Calculated properties

r2SCAN+rVV10 predicts that a surface Si atom (bonded to 3 Co and Si, and to Cl and W of the adsorbate; 0.1 Å above the adsorbate-free surface's top heavy atom) beside reacted WCl5 (split into Cl2W (on Co and Si), 2 × Cl (on Si) and Cl (on Co and Si)) on uncovered (111) face of CoSi₂ with a terminal silicon–cobalt–silicon trilayer (surface coverage 0.91 nm⁻²) (remark: other products may be lower) has a d_min(Si–Co) of 2.27 Å, a longest Si-Co bond distance of 2.29 Å, a Si–Si bond length of 2.59 Å, a Si–Cl(ads) bond length of 2.20 Å and a Si–W(ads) bond length of 2.43 Å.